Task: estimate the r2SCAN+DMFT at 600 K with a fixed double counting result for D8m Cr5Si3 (double counting: fixed, kelvin: 600).
Answer: magnetic ions' share of the states at the poorer edge of the gap by DMFT, taken as 0 if there is no gap or a wide band sets it 0.00 %

Task: estimate the r2SCAN+rVV10 result for Na3SbSeS3 (R3c).
Answer: bulk modulus 24 GPa

Q: What does r2SCAN+DMFT at 600 K with no U on the anions, paramagnetic, from the conductivity under 0.5 eV give for Mg4Ti3TaN8 (R-3m, rhombohedral) (double counting: following, bands: r2scan, kelvin: 600, wavelength: 5000)?
A: The plasma energy of the conductivity under 0.5 eV by DMFT is 2.87 eV.

Task: estimate the DFT-r2SCAN result for the (331) facet of half-Heusler LuNiBi (non-spin-polarized) (remark: may be polar).
Answer: surface energy 1.41 J/m²